Simulation summary

RPBE ΔSCF on r2SCAN+rVV10 geometries predicts that a Se atom (in HSe; bonded to H, and to 3 Ru of the surface) of reacted H2Se (split into HSe (on Ru) and H (on Ru)) on Ru(0001) with a quarter monolayer of atomic oxygen adsorbed at hcp hollows in a (2×2) arrangement (at a coverage of 0.99/nm²) (remark: not checked against measurements; other products may be lower) has a ΔBE(Se 3d5/2) vs. Se bonded to 2 H in gas-phase H2Se, after adding the work function Φ of the adsorbate-free surface of -2.71 eV. RPBE ΔSCF on r2SCAN+rVV10 geometries gives a Se atom (bonded to 2 H, and to Cu of the surface) of intact adsorbed H2Se on bare Cu(111) (coverage 1.14 per nm²) (remark: not checked against measurements) a ΔBE(Se 3d5/2) vs. Se bonded to 2 H in gas-phase H2Se, after adding the work function Φ of the adsorbate-free surface of -1.59 eV. RPBE ΔSCF on r2SCAN+rVV10 geometries gives a Se atom (bonded to 4 Mo of the surface) of reacted H2Se (split into Se (on Mo) and 2 × H (on Mo)) on bare Mo(110) (coverage 0.89 per nm²) (remark: not checked against measurements; other products may be lower) a ΔBE(Se 3d5/2) vs. Se bonded to 2 H in gas-phase H2Se, after adding the work function Φ of the adsorbate-free surface of -3.77 eV. RPBE ΔSCF on r2SCAN+rVV10 geometries predicts that a Se atom (bonded to 2 H, and to Ir of the surface) of intact adsorbed H2Se on Ir(111)-(2×2)-O (θ = 1/4, fcc sites) (at a coverage of 0.98/nm²) (remark: not checked against measurements) has a ΔBE(Se 3d5/2) vs. Se bonded to 2 H in gas-phase H2Se, after adding the work function Φ of the adsorbate-free surface of -0.89 eV.